La2PtSiO6 [R-3]
functional: r²SCAN+rVV10
remark: doubtful: it includes the strain energy of another functional's geometry
ΔHf: -2.71 eV/atom